DFT results

Formula; Space group; Case; Theory; Remark; Surface energy σ [J m⁻²]
CaLa4N4; I4/m; (100) surface, 8.2 Å film; r²SCAN+SOC; doubtful: it includes the strain energy of another functional's geometry; 0.68
Zr4ZnSb(101) slab; P4/mcc, #124; 6.5 Å film; PET-MAD-S 1.6 (machine-learned potential); -; 1.56
Z-phase NbCrN(110) slab; -; 10.6 Å film; mBEEF; doubtful: it includes the strain energy of another functional's geometry; 2.01
Ca2AgAuAs2(11-20) slab; P-6m2, #187; 8.8 Å film; PET-MAD-S 1.6 (machine-learned potential); -; 0.86
BaNiSnGe2(100) slab; I4mm, #107; 9.1 Å film; hybrid DFT (HSE06); doubtful: it includes the strain energy of another functional's geometry; 0.68
SrIrCuZn(11-20) slab; R3m, #160; 4.3 Å film; mBEEF; doubtful: it includes the strain energy of another functional's geometry; 1.02
Ti4Nb3; I4/mmm; (110) surface, 11.5 Å film; MACE-MPA-0 (machine-learned potential); -; 1.81
Sc4AsTe3(100) slab; I4/mmm, #139; 5.7 Å film; DFT (LDA); doubtful: it includes the strain energy of another functional's geometry; 0.56
In4P2AsSb(11-20) slab; P3m1, #156; 10.7 Å film; r²SCAN+SOC; doubtful: it includes the strain energy of another functional's geometry; 0.45
Zn4Al(0001) slab; R-3m, #166; 10.9 Å film; DFT-PBEsol; -; 0.77
Fr4OCl2(100) slab; I4/mmm, #139; 11.6 Å film; N12; doubtful: it includes the strain energy of another functional's geometry; 0.01
K2NaNbSe4(100) slab; I-42m, #121; 12.0 Å film; DFT (LDA); doubtful: it includes the strain energy of another functional's geometry; 0.26
Sc4N2Se3(010) slab; C2/m, #12; 7.3 Å film; DFT (r2SCAN); -; 1.12
Sc5Co; C2/m; (100) surface, 10.1 Å film; MACE-MPA-0 (machine-learned potential); -; 0.86
MgNi2In4; R-3m; (10-11) surface, 11.1 Å film; HSE12s; doubtful: it includes the strain energy of another functional's geometry; 0.87
Au2Sn(101) slab; I4/mmm, #139; 13.6 Å film; DFT (LDA); doubtful: it includes the strain energy of another functional's geometry; 0.83
InGaAl2N4; C2/m; (010) surface, 4.5 Å film; DFT (LDA); doubtful: it includes the strain energy of another functional's geometry; 2.61
AcOH; R-3m; (10-10) surface, 4.8 Å film; DFT (r2SCAN); doubtful: it includes the strain energy of another functional's geometry; 1.14
FeB-type zirconium monosilicide(110) slab; -; 6.6 Å film; hybrid DFT (HSE06); doubtful: it includes the strain energy of another functional's geometry; 1.94
WNi2(10-10) slab; P6/mmm, #191; 7.0 Å film; PBEsol+SOC; -; 3.01
Pd5Ag2(001) slab; C2/c, #15; 7.1 Å film; r²SCAN+SOC; doubtful: it includes the strain energy of another functional's geometry; 1.64
TiNiCu2; P4/nmm; (101) surface, 8.8 Å film; TM; doubtful: it includes the strain energy of another functional's geometry; 2.70
Y2Pd2In; P4/mbm; (100) surface, 15.3 Å film; DFT (LDA); doubtful: it includes the strain energy of another functional's geometry; 1.55
Rh2Sn(110) slab; Pnma, #62; 5.0 Å film; hybrid DFT (HSE06); doubtful: it includes the strain energy of another functional's geometry; 1.79
Hf3Ti2In(010) slab; Cmmm, #65; 13.2 Å film; DFT-PBEsol; -; 2.15
In2AlAs2Sb(010) slab; Cm, #8; 8.6 Å film; DFT (r2SCAN); -; 0.55
Zr5Al3(101) slab; I4/mcm, #140; 12.0 Å film; DFT-PBEsol; -; 1.83
BaTlSb; P63mc; (11-20) surface, 9.7 Å film; DFT (r2SCAN); -; 0.44
Rb2LiAlF6(11-20) slab; P-3m1, #164; 5.9 Å film; DFT (r2SCAN); -; 0.31
LaZrNi2Ge2(11-20) slab; P-3m1, #164; 8.3 Å film; vdW-DF-C09; doubtful: it includes the strain energy of another functional's geometry; 1.95
YGa3Al2; P-3m1; (11-20) surface, 9.0 Å film; hybrid DFT (HSE06); doubtful: it includes the strain energy of another functional's geometry; 1.04
NaBeP(100) slab; P4/nmm, #129; 9.4 Å film; vdW-DF3-opt1; -; 0.72